DFT results

zinc blende GaP, Ga-site Pt, charge -2, spin 1/2, about Cs symmetry, nucleus: Pt with 4 P at 2.32 to 2.33 Å, part of the defect and with the most spin; DD-PBE0 on HSE06 geometries (remark: transition-metal guests' couplings missed their lab check; the orbital term is left out, and may be large); axial ¹⁹⁵Pt hyperfine coupling b (A∥ = a + 2b): 252 MHz